Simulation summary

With TM, we obtain for the neutral arsenic self-interstitial in Th3P4-type Pa3As4 (28-atom cell, As-rich growth conditions) (remark: doubtful: it includes the strain energy of another functional's geometry) a formation enthalpy of 1.61 eV.
With rev-vdW-DF2, we obtain for a neutral antimony monovacancy (4-fold site) in monoclinic barium platinum antimonide (BaPt2Sb2) in C2/m (40-atom supercell, elemental reference states) (remark: doubtful: it includes the strain energy of another functional's geometry) a formation enthalpy of 1.14 eV.
Calculations on a neutral Sc-on-In antisite (site 1 of 2) in ScIn2N3 in P3m1 (24-atom cell, from the pure elements) with HSE06 yield a formation enthalpy of -3.65 eV.
With PET-MAD-S 1.6 (machine-learned potential), we obtain for a neutral N vacancy in Zr5C3N2 in R-3m (40-atom cell, from the pure elements) a formation enthalpy of 3.52 eV.
Calculations on a neutral ruthenium-on-germanium antisite defect in rhombohedral RuCo3Ge3Si in R3 (32-atom supercell, elemental reference states) with vdW-DF2 (remark: doubtful: it includes the strain energy of another functional's geometry) yield a formation enthalpy of 0.80 eV.
With PET-OMat-S (machine-learned potential), we obtain for a neutral P-on-Se antisite (6-fold site) in Zr5P2Se4 in C2/m (33-atom cell, from the pure elements) (remark: doubtful: it includes the strain energy of another functional's geometry) a formation enthalpy of -0.24 eV.
With r²SCAN, we obtain for a neutral nickel monovacancy in hexagonal intermetallic Co3Ni in P6_3/mmc (24-atom cell, Co-rich growth conditions) a formation enthalpy of 1.66 eV.
Calculations on a neutral palladium monovacancy (site 4 of 5) in tetragonal palladium gold antimonide (Pd12Au3Sb) in P4/mmm (32-atom supercell, elemental reference states) with GAM (remark: doubtful: it includes the strain energy of another functional's geometry) yield a formation enthalpy of 0.95 eV.
With r²SCAN, we obtain for the neutral sulfur self-interstitial in monoclinic Pt4S5Te3 in Pm (24-atom supercell, elemental reference states) (remark: doubtful: it includes the strain energy of another functional's geometry) a formation enthalpy of 1.33 eV.
Calculations on a neutral germanium monovacancy in wurtzstannite Cu2MnGeSe4 (32-atom supercell, elemental reference states) with r²SCAN+rVV10 yield a formation enthalpy of 2.23 eV.
Calculations on a neutral molybdenum-on-tantalum antisite defect (next to 8 Ta) in triclinic intermetallic Ta7Mo in P-1 (32-atom cell, Ta-rich growth conditions) with PBEsol yield a formation enthalpy of -0.13 eV.
Calculations on a neutral Ru-on-Ir antisite in RuIr3O8 in R-3 (24-atom cell, from the pure elements) with MACE-MPA-0 (machine-learned potential) yield a formation enthalpy of -0.65 eV.
With r²SCAN+D3(BJ)+SOC, we obtain for the neutral sulfur self-interstitial in trigonal Sn4S5Te3 in P3m1 (36-atom supercell, elemental reference states) (remark: doubtful: it includes the strain energy of another functional's geometry) a formation enthalpy of 0.28 eV.
With PBEsol, we obtain for a neutral polonium monovacancy (site 1 of 3) in monoclinic Rb2Po3 in Cc (30-atom cell, Rb-rich growth conditions) a formation enthalpy of -0.15 eV.
With mBEEF, we obtain for the neutral arsenic self-interstitial in monoclinic Ga2AlN2As in Pm (24-atom supercell, elemental reference states) (remark: doubtful: it includes the strain energy of another functional's geometry) a formation enthalpy of 5.04 eV.
Calculations on a neutral Ti-on-Ta antisite in K3TiTa2O9 in P-3m1 (30-atom cell, from the pure elements) with r²SCAN yield a formation enthalpy of 2.44 eV.